DFT results

compound  system  method  remark  maximum stable charge [e]
alpha-Ge  Al substitutional neighboring an Al substitutional  HSE06  shallow levels aren't counted  0